Within PBEsol, tetragonal GaAu3Mg4 (P4/mmm) is found to have an incompressibility of 79 GPa. trigonal Al2NbHf3C2 (P3m1) was studied in PBEsol, where its incompressibility equals 154 GPa. Within PBEsol, Sc7AlN8 (R-3m) is found to have an incompressibility of 217 GPa. rhombohedral ordered Ba1.5Ca0.5Pt3Cu (R3m) was studied in r²SCAN, where its incompressibility equals 104 GPa.